DFT results

At the B3LYP-D4/C-PCM with no outer waters level, [Fe(C₂H₄NO₂)(OH)(H₂O)₃] in aqueous solution (octahedral, quintet, ligand bound by 1 amine N and 1 carboxyl O; ligand, in any protonation state: glycinate) shows a Fe–O coordination distance for the bound carboxyl group of 2.120 Å, an iron–amine nitrogen bond length of 2.225 Å, a Fe–O(hydroxo) bond length of 1.959 Å, a shortest Fe–Ow bond distance of 2.273 Å and a largest Fe–Ow bond distance of 2.292 Å.
According to HSE06 ΔSCF on r2SCAN+rVV10 geometries, a C atom (bonded to 3 H and C; 3.5 Å above the adsorbate-free surface's top heavy atom; one of 3 alike) of intact adsorbed SiH2(NEt2)2 on beta-Si₃N₄ (0001) (clean surface) (adsorbate coverage of 0.67 per nm²) (remark: its lab check passed, but had no case like this; the surface is metastable, as it has a lower form; partly dissociated, with a bond stretched by over 18%; at best metastable, as a reacted form is lower) has a C 1s binding energy (referenced to the vacuum level of the adsorbate-free surface, calibrated to one measured line) of 290.82 eV.
At the r2SCAN+rVV10 level, monolayer Al₂O₃ in the α-In₂Se₃ structure (uniform polarization reversal, lattice kept fixed, initial structure has the fourfold metal at the bottom and the sixfold at the top, s = all-atom arc length along the path) (remark: not checked against measurements) shows a height of the middle anion above the metals' mean at s = 1.89 Å of 0.00 Å.
At the DFT (LDA) level, a bilayer of GaSe-type GaInS2 (S-Ga-In-S from the bottom) on SnS2 in AbC BaaB stacking (anion positions in capital letters, lowest plane first, strained to remove the lattice mismatch) (remark: not checked against measurements) shows an energy relative to AbC AccA stacking of 4.65 meV per unit cell, an interlayer separation measured between the facing planes of atoms of 2.874 Å, a Δφ (electrostatic potential in vacuum, above minus below) of -395.8 mV, an interlayer shear mode of rigid layers of 18.7 cm-1 and a rigid-layer compressional mode frequency of 30.1 cm-1.
According to HSE06 ΔSCF on r2SCAN geometries, an In atom (with a share of the trapped electrons; neighbours O at 2.10, 2.14 and 2.41 Å; nearest metal Zn at 2.80 Å; 1.52 Å from the defect) at an O vacancy (charge 0; the missing O was bonded to 3 In and 2 Zn; nearest metals In at 1.5 Å, In at 2.3 Å, In at 2.4 Å, Zn at 2.4 Å and Zn at 2.5 Å) in a-In–Ga–Zn–O with cation ratio In:Ga:Zn = 4:1:1 (remark: not checked against measurements; a learned potential made the glass) has an In 3d core-level shift (CLS) from the mean In binding energy in the pristine film of 0.07 eV.
At the optB88-vdW//rev-vdW-DF2 level, MoBr₄* → MoBr₃* + Br* on Mo(110) precovered with 3.6 C₂H₅/nm² (in-plane cell area 1.12 nm²) (remark: the same calculation in rev-vdW-DF2 missed its lab check on clean surfaces' barriers; an adsorbed state may be short-lived; the saddle has no imaginary mode on a rigid slab; an earlier saddle may be higher; further bonds break past the saddle) shows a transition-state energy relative to the adsorbed reactant of 0.18 eV.
According to harmonic transition-state theory on rev-vdW-DF2, the reaction SiFI3* → SiFI2* + I* on Si/Ti-terminated C54-TiSi2(131) (axes a < b < c) (remark: this method missed its lab check on barriers; an adsorbate has partly split; close to its periodic image, so may depend on the cell's size; it probably has a faster way to split; no saddle, as the path falls straight to the products) has a 200 °C forward rate constant, log10(k/s⁻¹) of 13.0, a 300 °C forward rate constant, log10(k/s⁻¹) of 13.1 and a 400 °C forward rate constant, log10(k/s⁻¹) of 13.1.
According to DFT-r2SCAN, an O atom (bonded to 1 In and 3 Zn; 2.65 Å from the defect) at interstitial H (charge -1; as a hydroxyl; nearest metals Zn at 2.4 Å, Zn at 2.5 Å, Zn at 2.8 Å, Zn at 2.8 Å and Zn at 2.8 Å) in non-crystalline In-Zn oxide of metal composition In:Zn = 1:1 (remark: not checked against measurements; a learned potential made the glass; it may ionize in a larger cell; metals trap two of the electrons, and in HSE06 such forms are almost never as stable as charge +1; without the cell's charged background, about 0.2 eV higher per unit of positive charge; with the core hole its sign may differ) has an O 1s binding energy shift without final-state effects, relative to the O average in the defect-free film of -0.62 eV and an initial-state contribution to the O 1s binding energy shift, referenced to the same atom with no defect present of -0.43 eV.